formula, symmetry, system, method, result
monoclinic VPtSe3Te, Pm, -, r2SCAN+D3(BJ), N(E) within ~0.2 eV of EF 0.125 states/eV per atom; spin polarization near the Fermi level 16.58 %; maximum local spin moment 1.304 Bohr magnetons
TiVMoCo, F-43m, "(110) surface, 6.3 Å film", LDA, N(E) within ~0.2 eV of EF 1.159 states/eV per atom